DFT results

According to HSE06-D3(BJ)//r²SCAN+rVV10, the reaction SiH2(g) + H* → SiH3* (insertion in a surface bond) at a surface C atom at a step's edge on bilayer-stepped 4H-SiC(0001):H surface (lateral cell area of 2.62 nm²) (remark: not checked against measurements; a barrierless path may exist) has an activation barrier (from the adsorbed state) of 0.72 eV, a reverse barrier of 2.82 eV and an overall barrier (largest rise from any state to a later one) of 0.72 eV.
At the ωB97M-V//r²SCAN+rVV10 level, the reaction SiH3* + H* → SiH2* + H2(g) (elimination from an adsorbed fragment; the group's H leaves with the other site's H, and its Si atom bonds to that site) at neighbouring atoms of two dimers in one row (Si-SiH3 and Si-H) on otherwise H-terminated Si(001)-(2×1) (lateral cell area of 2.36 nm²) (remark: not checked against measurements) shows an activation barrier of 3.51 eV and a reverse barrier (from the adsorbed products) of 2.17 eV.
At the r²SCAN+rVV10 level, the reaction SiMe3* → SiMe2* + Me* (further dissociation; following SiMe3(NMe2) → SiMe3* + NMe2*; the grafted Si is bonded to one Ir of the surface) on bare Ir(111) surface (lateral cell area of 1.02 nm²) (remark: not checked against measurements) shows an activation barrier (from the start of the path) of 0.34 eV and a reverse barrier of 0.33 eV.
According to r²SCAN+rVV10, the reaction O-H* + HfBr4 → O-HfBr3* + HBr (first ligand exchange) on monoclinic HfO2(-111) with hydroxyl coverages of 2.3 OH/nm² (terminal) and 2.3 OH/nm² (bridging) (lateral cell area of 1.31 nm²) (remark: this method missed its lab check on barriers; a lower path may exist; other bonds change too) has an activation barrier (from the adsorbed state) of 0.79 eV, a transition-state energy (relative to the separated reactants) of -2.04 eV, a reverse barrier (from an intermediate) of 1.16 eV and an overall barrier (largest rise from any state to a later one, desorption included) of 1.31 eV.